First-principles data

PBE+D3(BJ) gives NbWS4 in Pmma a unit cell dimension a of 11.95 Å, a lattice parameter b of 3.229 Å, a lattice parameter c of 5.607 Å, a density of 6.216 g/cc, a mean nearest-neighbor separation of 2.418 Å and a mean interlayer spacing ⟨d⟩ of 5.976 Å.